Crystal  Space group  Case  Theory  Remark  Result
Si6Ta2Zr(001)  C222  t_film = 6.7 Å  r2SCAN  doubtful: it includes the strain energy of another functional's geometry  γ_surf 2.5 J/m^2
ordered WS1.5Te0.5  R3m  gallium substitutional on tungsten (GaW) (next to 3 S and 3 Te), substituted fraction x = 1/8  HSE06  doubtful  total magnetization of the cell 0.500 μ_B; maximum local spin moment 0.156 μ_B
sulvanite-type copper niobium selenide  -  molybdenum substitutional on niobium (MoNb), substituted fraction x = 1/4  PBEsol  -  substitution energy E_sub 2.0 eV
demicheleite-(Cl) (bismuth thiochloride)  -  neutral sulfur vacancy (VS), 24-atom host supercell, chemical potentials taken from the elemental phases  PBE+D3(BJ)  -  formation energy 1.7 eV
InGaSe2  -  neutral Ga vacancy in a sheet, 48-atom cell  PBE+D3(BJ)  doubtful: the moment doesn't fit the electron count, so bands are partly filled on this k-mesh  total magnetization of the cell 0.773 μ_B; maximum local spin moment 0.062 μ_B
N3Nb2Ta(010)  Amm2  t_film = 8.8 Å  PBEsol  -  γ_surf 3.3 J/m^2
Ge2N2O(010)  Cmc21  t_film = 11.7 Å  PBE+D3(BJ)  -  CBM depth below vacuum 4.9 eV
ordered SnS0.4Se0.6  C2/m  antimony substitutional on sulfur (SbS), substituted fraction x = 1/6  PBE  -  calculated largest energy gap near the Fermi level 0.358 eV; calculated electronic gap between occupied and empty levels 0.000 eV
O6Pb2RuTi  I4/m  -  HSEsol  -  maximum local spin moment 1.139 μ_B
gamma-cuprous iodide  F-43m  tellurium substitutional on iodine (TeI), substituted fraction x = 1/16  SevenNet-l3i5 (machine-learned potential)  -  substitution energy E_sub 0.4 eV
ordered Al0.5Ga0.5N  P3m1  -  PBEsol  -  cell parameter a 3.147 Å; cell length c 10.18 Å; ρ 4.744 g/cm^3; mean nearest-neighbour distance 1.911 Å; closest atom–atom distance 1.898 Å
KO3RbSn2  R-3m  antimony substitutional on tin (SbSn), substituted fraction x = 1/8  PBEsol  -  cell parameter a 6.019 Å; cell length c 14.54 Å; average of the 3 shortest interatomic distances from the doping site 1.997 Å; relative change in mean atomic volume -1.685 %